DFT results

crystal	space group	theory	mean electron effective mass [electron masses]
trigonal TeSe2	No. 164	r2SCAN+rVV10	0.10
orthorhombic CaNb2N4	No. 63	r2SCAN	0.62